Calculated properties

With r2SCAN+U, we obtain for CaCuMg14O16 (Pmmm) an average atomic basin volume of calcium from Bader analysis of 9.7 Å³, an average atomic basin volume of copper from Bader analysis of 8.7 Å³, an average atomic basin volume of magnesium from Bader analysis of 4.6 Å³ and an average atomic basin volume of oxygen from Bader analysis of 14.1 Å³.
With r2SCAN+U, we obtain for CrO6ScTa (P42nm, No. 102) an average atomic basin volume of scandium from Bader analysis of 8.3 Å³, an average atomic basin volume of chromium from Bader analysis of 6.9 Å³, an average atomic basin volume of tantalum from Bader analysis of 9.0 Å³ and an average atomic basin volume of oxygen from Bader analysis of 12.5 Å³.